Calculated properties

When Cu2BeAl2S5 in C222 is calculated with DFT (PBE), the cell volume per atom is 18 Å³ per atom. We ran hybrid DFT (HSE06) on LiAgS in F-43m and found that its calculated energy band gap is 1.6 eV. We ran DD-r2SCANH with spin-orbit coupling on SrAcCuH6 in Cm and found that its calculated energy band gap is 1.8 eV. We ran hybrid DFT (HSE06) on CaZrSe2 in P63/mmc and found that its formation energy from the elements is -1.7 eV/atom.